With HSE06, we obtain for the Pt_{Si}-S_{Si} complex in diamond cubic silicon (Fd-3m) (charge -1, spin 1/2, about Cs symmetry, nucleus: S with 2 Si at 2.20 Å and 1 Pt at 2.40 Å, part of the defect, 2.4 Å from the atom with the most spin) (remark: this charge is never the stable one; the isotropic part lacks core polarization) an isotropic ³³S hyperfine coupling a of -10.1 MHz and an axial ³³S hyperfine coupling b (A∥ = a + 2b) of -1.19 MHz.
Calculations on the S_{O}-O_{i} complex in alpha-quartz silica (P3_221) (charge -1, spin 1/2, about C1 symmetry, nucleus: S with 1 Si at 2.09 Å and 1 O at 2.40 Å, part of the defect and with the most spin) with PBEsol on HSE06 geometries (remark: this charge is never the stable one; the isotropic part lacks core polarization) yield an isotropic ³³S hyperfine coupling a of 12.4 MHz and an axial ³³S hyperfine coupling b (A∥ = a + 2b) of 71.0 MHz.
With r2SCAN on HSE06 geometries, we obtain for the S_{C}-S_{C} complex in diamond (carbon) (charge -1, spin 1/2, about Cs symmetry, nucleus: S with 6 C at 1.66 to 2.10 Å and 1 S at 2.35 Å, part of the defect and with the most spin) (remark: the isotropic part lacks core polarization) an isotropic ³³S hyperfine coupling a of 251 MHz and an axial ³³S hyperfine coupling b (A∥ = a + 2b) of 28.1 MHz.